Q: What does PBEsol ΔSCF on r2SCAN geometries give for N on O's site next to Sn on Ga's site in InGaZnO4 (space group P2/m) (Ga and Zn ordered in rows, charge 0, on the O site with 2 Ga at 1.88 to 2.15 Å and 2 Zn at 1.97 Å, atom: Ga with 1 N at 1.88 Å and 3 O at 1.90 to 1.91 Å, 1.9 Å from the defect) (remark: such values missed their lab check, which had only other elements)?
A: The Ga 2p core-level shift relative to the perfect crystal is -0.25 eV.